First-principles data

Task: estimate the PET-MAD-S 1.6 (machine-learned potential) result for TaPt2 (space group Cmcm) (remark: without LO-TO splitting).
Answer: highest phonon wavenumber at q = 0 (without LO–TO splitting) 178 cm⁻¹

Task: estimate the r2SCAN result for rhombohedral SrAl$_2$B$_2$O$_7$ (space group R32) (remark: without LO-TO splitting).
Answer: highest phonon wavenumber at q = 0 (without LO–TO splitting) 1278 cm⁻¹

Q: What does r2SCAN give for K6O2S (space group P-31m) (remark: without LO-TO splitting)?
A: The highest phonon wavenumber at q = 0 (without LO–TO splitting) is 300 cm⁻¹.

Task: estimate the HSE06 result for trigonal Ti$_6$O (space group P$\bar{3}$1m) (-1% isotropic strain within the (11$\bar{2}$0) plane) (remark: without LO-TO splitting).
Answer: highest phonon wavenumber at q = 0 (without LO–TO splitting) 525 cm⁻¹

Q: What does MACE-MPA-0 (machine-learned potential) give for hexagonal YOs (space group P6$_3$/mmc) (remark: without LO-TO splitting)?
A: The highest phonon wavenumber at q = 0 (without LO–TO splitting) is 210 cm⁻¹.

Q: What does PET-OMAD-S (machine-learned potential) give for orthorhombic Mg$_2$CdZnTe$_4$ (space group Amm2) (remark: without LO-TO splitting)?
A: The highest phonon wavenumber at q = 0 (without LO–TO splitting) is 261 cm⁻¹.

Task: estimate the r2SCAN+D3(BJ) result for trigonal ZrSn$_2$S$_2$Se$_4$ (space group P3m1) (remark: without LO-TO splitting).
Answer: highest phonon wavenumber at q = 0 (without LO–TO splitting) 324 cm⁻¹

Task: estimate the PET-OMat-S (machine-learned potential) result for hexagonal Sc$_2$GeTe (space group P6$_3$/mmc) (remark: without LO-TO splitting).
Answer: highest phonon wavenumber at q = 0 (without LO–TO splitting) 259 cm⁻¹

Q: What does r2SCAN give for cubic Mn$_3$Pb (space group Pm$\bar{3}$m) (remark: not the ground state; doubtful; without LO-TO splitting)?
A: The highest phonon wavenumber at q = 0 (without LO–TO splitting) is 167 cm⁻¹.

Task: estimate the r2SCAN result for LaFe2C2 (space group I4/mmm) (+4.5% biaxial strain in the (001) plane) (remark: without LO-TO splitting).
Answer: highest phonon wavenumber at q = 0 (without LO–TO splitting) 563 cm⁻¹

Task: estimate the PBEsol result for trigonal ZnSnSe (space group P3m1) (remark: without LO-TO splitting).
Answer: highest phonon wavenumber at q = 0 (without LO–TO splitting) 158 cm⁻¹

Task: estimate the PET-MAD-S 1.6 (machine-learned potential) result for LaZrSbO6 (space group P312) (remark: without LO-TO splitting).
Answer: highest phonon wavenumber at q = 0 (without LO–TO splitting) 649 cm⁻¹

Task: estimate the HSE06 result for HfPdCuIn (space group F-43m) (remark: without LO-TO splitting).
Answer: highest phonon wavenumber at q = 0 (without LO–TO splitting) 158 cm⁻¹

Q: What does PET-MAD-S 1.6 (machine-learned potential) give for orthorhombic Li$_2$Ga (space group Cmcm) (remark: without LO-TO splitting)?
A: The highest phonon wavenumber at q = 0 (without LO–TO splitting) is 413 cm⁻¹.

Task: estimate the HSE06 result for tetragonal YTa$_2$Rh$_3$ (space group P4/mmm) (remark: without LO-TO splitting).
Answer: highest phonon wavenumber at q = 0 (without LO–TO splitting) 194 cm⁻¹

Task: estimate the PBEsol result for tetragonal BaSr$_2$Mg (space group P4mm) (remark: without LO-TO splitting).
Answer: highest phonon wavenumber at q = 0 (without LO–TO splitting) 164 cm⁻¹